First-principles data

Al2TeS4 [P42/mnm] | r²SCAN+rVV10 | lowest optical vibration at Γ 63 cm⁻¹ | highest vibration at Γ, with the longitudinal shift 519 cm⁻¹
Al₂Cd₃Ag₁₂Mg₃ [No. 155] | r²SCAN | lowest optical vibration at Γ 47 cm⁻¹ | highest vibration at Γ, without the longitudinal shift 286 cm⁻¹
Li₂NaF₃ [No. 189] | r²SCAN+rVV10 | lowest optical vibration at Γ 41 cm⁻¹ | highest vibration at Γ, with the longitudinal shift 742 cm⁻¹
NaAs4O6Cl [C2/m] | r²SCAN+rVV10 | lowest optical vibration at Γ 19 cm⁻¹ | highest vibration at Γ, with the longitudinal shift 814 cm⁻¹
Bi₅Hg₂Li₃Na₂ [No. 107] | r²SCAN+rVV10 | lowest optical vibration at Γ 9 cm⁻¹ | highest vibration at Γ, without the longitudinal shift 253 cm⁻¹
ZnLiNaBr₄ [No. 7] | r²SCAN+rVV10 | lowest optical vibration at Γ 32 cm⁻¹ | highest vibration at Γ, with the longitudinal shift 352 cm⁻¹ | mean frequency of the polar vibrations 118 cm⁻¹
SnGeSe2 [Pmc21] | r²SCAN+rVV10 | lowest optical vibration at Γ 35 cm⁻¹ | highest vibration at Γ, with the longitudinal shift 222 cm⁻¹
InZnPO₄ [No. 33] | r²SCAN+rVV10 | lowest optical vibration at Γ 36 cm⁻¹ | highest vibration at Γ, with the longitudinal shift 1099 cm⁻¹ | mean frequency of the polar vibrations 58 cm⁻¹
InSbP₄O₁₄ [No. 33] | r²SCAN+rVV10 | lowest optical vibration at Γ 51 cm⁻¹ | highest vibration at Γ, with the longitudinal shift 1300 cm⁻¹
RhThH₆ [No. 166] | r²SCAN | lowest optical vibration at Γ 115 cm⁻¹ | highest vibration at Γ, without the longitudinal shift 1765 cm⁻¹
TlI3 [C2/m] | r²SCAN+rVV10 | lowest optical vibration at Γ 26 cm⁻¹ | highest vibration at Γ, with the longitudinal shift 154 cm⁻¹
trisodium yttrium hexafluoride [No. 225] | r²SCAN+rVV10 | lowest optical vibration at Γ -143 cm⁻¹ | highest vibration at Γ, with the longitudinal shift 559 cm⁻¹
Tl₅K₆Rb₄Cl₁₅ [No. 123] | r²SCAN+rVV10 | lowest optical vibration at Γ 8 cm⁻¹ | highest vibration at Γ, with the longitudinal shift 201 cm⁻¹
iodic anhydride [No. 60] | r²SCAN+D4 | lowest optical vibration at Γ 33 cm⁻¹ | highest vibration at Γ, with the longitudinal shift 883 cm⁻¹ | least principal static permittivity 7.96
TlHg₂AuRa₄ [No. 166] | r²SCAN | lowest optical vibration at Γ 33 cm⁻¹ | highest vibration at Γ, without the longitudinal shift 69 cm⁻¹
Nb₃Na₂RbO₉ [No. 183] | r²SCAN+rVV10 | lowest optical vibration at Γ -38 cm⁻¹ | highest vibration at Γ, with the longitudinal shift 859 cm⁻¹